| compound | space group | case | theory | remark | result |
|---|---|---|---|---|---|
| ordered MoS0.5Se0.75Te0.75 | Pm | - | PBE+D3(BJ) | - | lattice parameter a 5.948 Å; b-axis lattice constant 3.304 Å; c-axis length 12.77 Å; crystal density 7.068 g/cc; ⟨d_NN⟩ 2.555 Å; lattice angle β of the conventional cell 92.40 degrees |
| Ni3Au | Imm2 | +0.5% biaxial strain in the (010) plane | GGA-PBEsol | - | volume 12.3 Å3/atom |
| Pt4SeS7 | - | sheet, +1% biaxial strain in its plane | HSE06@PBE | - | computed smallest valence-to-conduction band gap at the same k-point 2.583 eV |
| ordered InTe0.25Se0.25S0.5 | P3m1 | - | PBE+D3(BJ) | - | volume 29.1 Å3/atom |
| GeSi3O8 | C2 | on the lattice of SnSi3O8 | PBE+rVV10L+U | - | effective mass of electrons 0.61 m_0 |
| VTaCSi | R3m | - | GGA-PBE | - | lattice parameter a 3.041 Å; c-axis length 19.49 Å; crystal density 8.683 g/cc; ⟨d_NN⟩ 2.230 Å; shortest Ta nearest-neighbour distance 2.173 Å; longest Ta–X distance (X = first-shell neighbor) 2.173 Å |
| Ba2SrZr3O9 | P4/mmm | - | r2SCAN meta-GGA | doubtful | directionally averaged hole effective mass (harmonic mean) 1.335 m_0 |
| Ni2PtCuAl2 | P-4m2 | - | GGA-PBEsol | - | volume 15.0 Å3/atom |
| monoclinic NaOH | P2_1/m | biaxially strained by +1% in the (001) plane | PBE+D4 | - | effective mass of electrons 0.47 m_0 |
| Zn3PSb | Pmm2 | - | DFT-LDA | - | volume 20.1 Å3/atom |
| fluorite-type CoSi2 | Fm-3m | - | DFT-LDA | - | minimum optical phonon frequency ω_min at the Γ point (imaginary modes negative) 345.2 cm-1 |
| dhcp La | P63/mmc | started as P63/mmc | GGA-PBEsol | - | density of electronic states g(E) within roughly 0.2 eV on either side of the Fermi level 1.525 states/eV per atom; energy relative to the body-centred cubic (bcc) structure -142.9 meV/atom |
| W3Ag | P2/m | - | PET-OMAD-S (machine-learned potential) | without LO-TO splitting | highest Γ-point phonon frequency 211 cm-1 |
| InGaAs2 | R3m | -1.5% biaxial strain in the (0001) plane | GGA-PBE | - | lattice parameter a 4.161 Å; c-axis length 41.78 Å; crystal density 5.318 g/cc; ⟨d_NN⟩ 2.539 Å; shortest Ga nearest-neighbour distance 2.483 Å; longest Ga–X distance (X = first-shell neighbor) 2.531 Å |
| SnSi5 | P3m1 | - | DFT-LDA | - | isotropic shear modulus μ (Hill approximation) 52.73 GPa; modulus of elasticity (Hill average) 130.6 GPa; C11 156.9 GPa; C12 50.53 GPa; C13 39.56 GPa; C33 177.2 GPa |
| ordered WS0.75Se1.25 | Cm | -3% strain applied along the [010] axis | GFN1-xTB (tight binding) | - | E_strain 10.40 meV/atom; uniaxial stress (+ tensile, − compressive) -6.424 GPa |
| ordered CuIn0.5Al0.5Se2 | P-3m1 | - | SevenNet-l3i5 (machine-learned potential) | - | isotropic shear modulus μ (Hill approximation) 13.04 GPa; modulus of elasticity (Hill average) 36.07 GPa; C11 59.13 GPa; C12 31.17 GPa; C13 39.79 GPa; C33 183.8 GPa |
| CsPbI2Br | Pmmm | Pmmm initial structure | revPBE+D3(BJ) | - | heat of formation -1.61 eV per atom |
| Nb5Co11 | P4mm | - | MACE-MPA-0 (machine-learned potential) | without LO-TO splitting | highest Γ-point phonon frequency 293 cm-1 |
| ordered Sn0.25Si0.75 | P-4m2 | - | PET-OMat-S (machine-learned potential) | - | minimum optical phonon frequency ω_min at the Γ point (imaginary modes negative) 96.48 cm-1 |
| CoNi3Si8 | Cmmm | +2% strain applied along the [001] axis | GGA-PBE | - | density of electronic states g(E) within roughly 0.4 eV on either side of the Fermi level 0.219 states/eV per atom; E_strain 2.769 meV/atom; uniaxial stress (+ tensile, − compressive) 3.509 GPa |
| ThTc2Si2 | I4/mmm | +1.6% biaxial strain in the (001) plane, other dimensions held | GGA-PBEsol | without LO-TO splitting | highest Γ-point phonon frequency 373 cm-1 |
| ordered Ga0.75Al0.25P | Amm2 | - | GGA-PBEsol | - | lattice parameter a 3.852 Å; b-axis lattice constant 7.702 Å; c-axis length 10.89 Å; crystal density 3.703 g/cc; ⟨d_NN⟩ 2.357 Å; shortest Al nearest-neighbour distance 2.358 Å |
| Ba2ZrTe4 | I4/mmm | -0.8% biaxial strain in the (001) plane | PET-OMat-S (machine-learned potential) | - | volume 39.1 Å3/atom |